Computed values

crystal & functional & remark & result \\
\hline
R-3m PtCoO2(01-12) on I-42d AgGaTe2(101) & r2SCAN+rVV10 with HSE06 band edges & this method failed a lab check: a barrier's change between two metals on one substrate & electron barrier 0.58 eV; hole barrier 0.48 eV \\
MoSe2(0001) [P6_3/mmc]/LuTaO4(010) [P2/c] heterostructure & r2SCAN+rVV10 with HSE06 band edges & - & valence offset (film less substrate) 3.43 eV; conduction offset (film less substrate) -0.88 eV \\
Ti2GaC(0001) [P6_3/mmc] on top of Mg4Ta2O9(0001) [P-3c1] & r2SCAN+rVV10 & - & shortest distance across 2.05 Å; interface dipole 3.85 eV \\
VN(100) [Fm-3m] on top of SnF3(100) [Fm-3m] & r2SCAN+rVV10 & - & shortest distance across 2.10 Å; interface dipole -0.78 eV \\